PBEsol run on ScYN₂ (P3m1) finished: formation enthalpy = -1.79 eV atom⁻¹